the aqueous C4H5O5⁻ ion (singlet, protonated at alcohol O and carboxyl O; ligand, in any protonation state: L-malate) was studied in ωB97M-V/SMD//B3LYP-D4 with 12 explicit outer waters, where its mean total intrinsic atomic orbital charge on the outer waters equals -0.28 e.